With r²SCAN, we obtain for RhAlK2SeS3 in Cm (2/2 SL) a V/N of 21 A^3/atom.
Calculations on 3R-WS2 in R3m with r2SCAN+D3(BJ) yield a calculated electronic band gap of 1.1 eV. Measurements on it find an optical gap of 2.07 eV (3R).
With RPA@PBEsol, we obtain for NiCoW2 in I4/mmm (remark: doubtful: it includes the strain energy of another functional's geometry) a formation energy per atom of 0.1 eV atom⁻¹.
With r²SCAN, we obtain for cubic SrTiO3 in Pm-3m a median optical transition energy E_med of 6.219 eV.
With GGA-PBEsol, we obtain for PtNiCo4 in Pmn2_1 (2/2 SL) a mean density of states in a window of roughly ±0.4 eV centred on EF of 1.108 states/eV per atom, a spin polarization P close to the Fermi level of -56.53 % and a maximum spin magnetic moment on a single atom of 1.688 μ_B.
With HSEsol, we obtain for CsKBa2Sb2 in P-6m2 (2 + 2 superlattice) a calculated electronic band gap of 0.8 eV.
Calculations on Fe2NbMg in Fm-3m with GGA-PBEsol yield a density of 7.203 g/cm3, a mean nearest-neighbour (NN) spacing of 2.578 Å, a unit-cell edge length a of 5.954 Å and a mean interatomic distance between iron and its 8 nearest neighbouring atoms of 2.578 Å.
With r²SCAN, we obtain for Li2GeSe3 in Cc a reciprocal of the direction-averaged inverse hole effective mass of 0.628 m_e.
With MACE-MPA-0 (machine-learned potential), we obtain for Mn2TiB in Cmcm a bulk modulus B of 196 GPa.
With rev-vdW-DF2, we obtain for a sheet of GaTeSiAs (two layers, parallel, Te over Si) an adhesion energy between the two layers of 0.292 J/m2.
Calculations on RbScS2 in R3m with r²SCAN yield an electron effective mass m* of 0.82 m_e.
With GGA-PBEsol, we obtain for AlMgGa2Zn4 in C2/m (1/1 SL) a formation energy per atom of 0.0 eV atom⁻¹.
With HSE, we obtain for PtTa3 in Pm-3n (remark: doubtful: it includes the strain energy of another functional's geometry) a formation energy per atom of -0.5 eV atom⁻¹.
Calculations on CoPt2Mo in Cmcm with r²SCAN yield a net spin moment of 0.5 Bohr magnetons per atom.
Calculations on GaIr2Mo in P4/mmm with r²SCAN yield a formation energy per atom of -0.4 eV atom⁻¹.
Calculations on GaAlPt6 in R-3m (2/2 SL) with PET-MAD-S 1.6 (machine-learned potential) yield a formation energy per atom of -0.6 eV atom⁻¹.